{"formula": "SiH3CH3 on Si-terminated TaSi2(10-12) with a preadsorbed CH3O density of 7.9 × 10¹⁴ cm⁻²", "case": "1.53 nm² cell", "xc": "optB88-vdW//rev-vdW-DF2", "remark": "the same calculation in rev-vdW-DF2 missed its lab check on clean surfaces; the surface itself rearranges; the layer rearranges into a lower form than its reference; an adsorbed state may be short-lived; it may split as it lands; the layer has a lower arrangement that the search missed; the search may have missed a lower arrangement of the layer; may include a further rebuilding of the surface", "ΔE_ads (negative for stable adsorption) [eV]": -0.36}
{"formula": "the reaction CuO(cod)* → CuO* + cod* on Cu(111)", "case": "cod: 1,5-cyclooctadiene", "xc": "optB88-vdW//rev-vdW-DF2", "remark": "this method puts whole depositions too far uphill", "surface reaction energy ΔE, each adsorbate in its own cell [eV]": 1.03}
{"formula": "O vacancy with 2 H atoms added near the interface between HfO2 and Si(001)", "case": "2.7 Å into the amorphous HfO2 from interface 1, the upper (001) face of Si against HfO2", "xc": "HISS", "remark": "one site in one model; shallow levels aren't counted; the passivant doesn't stay bonded at the defect", "stable charge state q for EF = EV (Si) [e]": 4, "stable charge state at the Si CBM [e]": 0.00}
{"formula": "a-InGaO (In:Ga = 2:1)", "case": "In atom (with a share of the trapped electrons; neighbours O at 2.18, 2.23, 2.24, 2.29 and 2.47 Å; nearest metal In at 2.87 Å; 3.51 Å from the defect) at interstitial H (charge -1; as a hydroxyl; nearest metals Ga at 2.4 Å, In at 2.5 Å, In at 2.7 Å, In at 2.7 Å and In at 2.8 Å)", "xc": "r²SCAN ΔSCF", "remark": "not checked against measurements; a learned potential made the glass; metals trap two of the electrons, and in HSE06 such forms are almost never as stable as charge +1; without the cell's charged background, about 0.2 eV higher per unit of positive charge", "In 3d binding energy relative to the average for indium in the defect-free film [eV]": -0.16}
{"formula": "zinc blende SiGe", "case": "point defect Au_Si, an ordered alloy, charge 0, spin 1/2, about Cs symmetry, nucleus: Au with 4 Ge at 2.43 to 2.51 Å, part of the defect, 2.5 Å from the atom with the most spin", "xc": "r²SCAN on HSE06 geometries", "remark": "not the lowest state that a search found; the ground state is unsure; sensitive to the k-mesh", "spin density integrated over the atom's Voronoi cell [electrons]": 0.157}
{"formula": "wurtzite GaN", "sg": "P63mc", "case": "Cd on Ga's site next to Mn on Ga's site, charge +1, spin 1, about Cs symmetry, nucleus: Ga with 4 N at 1.92 to 2.03 Å, 3.2 Å from the atom with the most spin, mean of 2 alike", "xc": "PBEsol on HSE06 geometries", "remark": "the isotropic part lacks core polarization", "⁶⁹Ga isotropic hyperfine coupling [MHz]": 28.8, "anisotropic part (A∥ − a_iso)/2 of the ⁶⁹Ga hyperfine interaction [MHz]": 2.56}
{"formula": "C", "sg": "Fd-3m, no. 227", "case": "C_i at the 30° Shockley partial, Burgers vector 1/6⟨112⟩, line along ⟨110⟩, glide plane (111), core structure: glide set, with its core atoms paired along the line, one defect per 10.1 Å of line", "xc": "HSE06 on r²SCAN geometries", "remark": "the same calculation in r2SCAN missed its lab check in Si", "Eb to the dislocation (Eb > 0 attractive), EF − E_VBM = 0.07 eV [eV]": 4.39, "Eb to the dislocation (Eb > 0 attractive), EF − E_VBM = 5.13 eV [eV]": 6.01}
{"formula": "Ga dangling bond with three N back-bonds plus an added F atom near the interface between HfO2 and GaN(0001)", "case": "0.7 Å into the GaN from interface 1, the Ga face, (0001), of GaN against HfO2", "xc": "DFT-r2SCAN", "remark": "one site in one model; the site was built around H, so may be tight; a lower structure may be missing; the passivant also bonds to other atoms; not checked against measurements", "energy required to remove the F atom to a free neutral atom at fixed defect charge 0 [eV]": 5.95, "F binding energy Eb (free-atom reference, EF at the GaN VBM, positive = bound) [eV]": 3.76, "binding energy relative to an isolated F atom with the Fermi level at midgap of GaN (positive = bound) [eV]": 4.95, "F binding energy Eb (free-atom reference, positive if bound, EF at the GaN CBM) [eV]": 5.95}
{"formula": "amorphous In-Zn oxide (In:Zn = 1:3)", "case": "Zn atom (bonded to 5 O at 2.03 to 2.12 Å), defect-free, quenched sample 5", "xc": "HSE06 on r²SCAN geometries", "remark": "such values missed their lab check; a learned potential made the glass", "C_Q(⁶⁷Zn) [MHz]": 19.2}
{"formula": "antipolar orthorhombic (Pbca) Hf0.5Zr0.5O2 with Y on 3.12% of the cation sites and H on 1.56% of the anion sites", "case": "stress-free, one quasi-random Zr16Hf15YO63H cell", "xc": "r²SCAN+rVV10", "average QTAIM atomic charge of Y [e]": 2.22, "average QTAIM atomic charge of Hf [e]": 2.73, "average QTAIM atomic charge of Zr [e]": 2.69, "average QTAIM atomic charge of O [e]": -1.36, "average QTAIM atomic charge of H [e]": -0.66}
{"formula": "elementary step AlCl3* → AlCl2* + Cl* on the Al/Sc-terminated Al3Sc(111) surface precovered by 2.5 acac nm⁻²", "case": "2.03 nm² cell, acac: acetylacetonate", "xc": "RPBE//rev-vdW-DF2", "remark": "the barrier may be too high, as the path starts above the reactants' lowest state", "transition-state energy relative to the gas-phase reactant [eV]": -0.49}
{"formula": "a free-standing (-111) film of 6 cation layers cut from monoclinic (P21/c) Hf0.5Zr0.5O2", "case": "Hf and Zr in alternate planes, bare, doped with 2 Sc for Hf and 1 O vacancy per 44 Å² cell, dopants in the middle layers", "xc": "PBEsol on r²SCAN+rVV10 geometries", "remark": "not checked against measurements", "solution energy of Sc taking up bixbyite Sc2O3 and giving off monoclinic HfO2 [eV per Sc]": 0.704, "unsigned change in vacuum-level step relative to the undoped film [eV]": 0.15}
{"formula": "bare TiN(100)", "case": "band of the Mo-O stretch of O bonded to Mo and Ti (mixed with the Ti-O stretch of O bonded to Mo and Ti; the lower in wavenumber of 2 such; one mode per cell) at the reacting site after the step MoO2Cl2 → MoO2Cl* + Cl*, 1.2 nm² cell", "xc": "DFT-PBEsol", "remark": "such values missed their lab check in r2SCAN+rVV10; the product may have lower forms", "wave number (harmonic) [cm⁻¹]": 722}
{"formula": "Ti2N", "sg": "P4_2/mnm, no. 136", "case": "Cl hopping between interstitial positions, at rest Cl takes a site of N and pushes that atom out", "xc": "r²SCAN+rVV10 on rescaled r²SCAN geometries", "remark": "not checked against measurements; the lowest interstitial has a host atom off its site, which may take a high barrier to reach; in the undisturbed crystal it would dissolve less, bind to vacancies more strongly and perhaps move faster; reaching this path from the most stable site may cost more", "diffusion barrier along [001] without ZPE correction [eV]": 0.25, "migration energy Em along [001] including r2SCAN ZPE [eV]": 0.23}
{"formula": "baddeleyite-type HfO2", "case": "nearest-neighbor S_O–V_O pair, charge +1, spin 1/2, on the O site with 3 Hf at a mean 2.08 Å and the O site with 3 Hf at a mean 2.08 Å, about C1 symmetry, nucleus: S with 4 Hf at 2.37 to 2.94 Å, part of the defect, 3.82 Å from the atom with the most spin", "xc": "DFT-HSE06", "remark": "the isotropic part lacks core polarization", "³³S principal hyperfine coupling constant of smallest magnitude [MHz]": 31.6, "intermediate-magnitude principal value of the ³³S hyperfine tensor [MHz]": 31.8, "³³S A-tensor eigenvalue with the largest absolute value [MHz]": 40.7}
{"formula": "In-Ga-Zn oxide (amorphous, 1:2:1 metal atomic ratio)", "case": "Zn atom (bonded to 4 O; 3.43 Å from the defect) at interstitial H (charge -1; as a hydroxyl; nearest metals In at 2.5 Å, Zn at 2.6 Å, In at 2.7 Å, In at 2.7 Å and Zn at 2.8 Å)", "xc": "DFT-r2SCAN", "remark": "not checked against measurements; a learned potential made the glass; it may ionize in a larger cell; metals trap two of the electrons, and in HSE06 such forms are almost never as stable as charge +1; includes a lasting rearrangement of the glass; without the cell's charged background, about 0.2 eV higher per unit of positive charge; with the core hole its sign may differ", "initial-state contribution to the Zn 1s binding energy shift from the average over Zn atoms in the defect-free film [eV]": -0.43, "Zn 1s binding energy shift in the initial-state approximation, relative to the same atom without the defect [eV]": -0.65}